DFT results

Within r²SCAN+rVV10, Ruddlesden-Popper Sr4Ti3O10 with 2 Ba for Sr in 2 formula units (lowest arrangement found, stress-free, space group Cm) (remark: not checked against measurements) is found to have an O contribution to the valence band maximum of 0.99 and a fraction of Ti character at the bottom of the conduction band of 0.95.
rocksalt SrO with 4 Sr replaced by Be in a supercell of 16 formula units (P1, one SQS, σ_ij = 0) was studied in r²SCAN+rVV10 (remark: not checked against measurements), where its O contribution to the valence band maximum equals 0.91, its Sr contribution to the valence band maximum equals 0.08, its fraction of Sr character at the bottom of the conduction band equals 0.63, its fraction of O character at the bottom of the conduction band equals 0.30 and its fraction of Be character at the bottom of the conduction band equals 0.07.
Within r²SCAN+rVV10, Ba-doped Sr₅Ti₄O₁₃ (Ruddlesden-Popper phase, 4 Sr replaced per 2 formula units) (putative ground state (lowest found), stress-free, Fmm2) (remark: not checked against measurements) is found to have an O contribution to the valence band maximum of 0.99 and a fraction of Ti character at the bottom of the conduction band of 0.95.
Within r²SCAN+rVV10, perovskite-phase BaTiO₃ with In occupying 1 of the Ti sites and F occupying 1 of the O sites in 8 formula units (minimum-energy configuration among those examined, symmetry P1, at zero applied stress) (remark: not checked against measurements) is found to have an O contribution to the valence band maximum of 0.99, a fraction of Ti character at the bottom of the conduction band of 0.90 and a fraction of O character at the bottom of the conduction band of 0.09.
perovskite BaZrO3 with 1 Zn for Zr and 2 Nb for Zr in 8 formula units (lowest arrangement found, stress-free, space group P4/m) was studied in r²SCAN+rVV10 (remark: not checked against measurements; its symmetry isn't settled), where its O contribution to the valence band maximum equals 0.76, its Zn contribution to the valence band maximum equals 0.21, its fraction of Nb character at the bottom of the conduction band equals 0.52, its fraction of Zr character at the bottom of the conduction band equals 0.36 and its fraction of O character at the bottom of the conduction band equals 0.09.
Within r²SCAN+rVV10, perovskite SrHfO3 with 1 W for Hf and 1 Sr vacancy in 8 formula units (lowest arrangement found, stress-free, space group P1) (remark: not checked against measurements) is found to have an O contribution to the valence band maximum of 0.95, a fraction of W character at the bottom of the conduction band of 0.61, a fraction of O character at the bottom of the conduction band of 0.20 and a fraction of Hf character at the bottom of the conduction band of 0.17.
Ca₄Ti₃O₁₀ in the Ruddlesden-Popper structure ((001) epitaxial film at a biaxial misfit strain of 0%, P21/c phase) was studied in r²SCAN+rVV10 (remark: not checked against measurements; the Ruddlesden-Popper cell can't hold tilts that may lower it), where its O contribution to the valence band maximum equals 0.96 and its fraction of Ti character at the bottom of the conduction band equals 0.95.
Ga/Ta-substituted SrZrO₃ in the perovskite structure (1 Zr-site Ga and 1 Zr-site Ta per 8 f.u.) (lowest-energy arrangement identified, zero stress, space group P1̄) was studied in r²SCAN+rVV10 (remark: not checked against measurements), where its O contribution to the valence band maximum equals 0.96, its fraction of Zr character at the bottom of the conduction band equals 0.45, its fraction of Ta character at the bottom of the conduction band equals 0.42 and its fraction of O character at the bottom of the conduction band equals 0.08.